Within r²SCAN with HSE06 band edges, a missing Ge atom (VGe) in ordered Sn0.25Ge0.75O2 (Immm, no. 71) (crystallographic site 2b, atomic coordinates (0, 0.5, 0.5)) (remark: further charges may be stable) is found to have a transition level above valence band (+2/+1) of 0.20 eV, a transition level below conduction band (+2/+1) of 3.07 eV, a transition level above valence band (+1/0) of 1.10 eV, a transition level below conduction band (+1/0) of 2.18 eV, a transition level above valence band (0/-2) of 1.69 eV and a transition level below conduction band (0/-2) of 1.59 eV.
Within r²SCAN with HSE06 band edges, Si on As's site in zinc-blende GaAs (F-43m) is found to have a transition level above valence band (0/-1) of 0.03 eV and a transition level below conduction band (0/-1) of 1.32 eV. Experiment gives GaAs (F-43m) a defect level above the valence band of 35.2 meV (for Si, acceptor on As site, ground state) and a defect level above the valence band of 0.0345 eV (for Si, acceptor).